Simulation summary

Q: What does MACE-MPA-0 (machine-learned potential) give for hexagonal GeSi<sub>5</sub> (P-6m2, #187)?
A: The mean atomic volume is 21 Å^3/atom.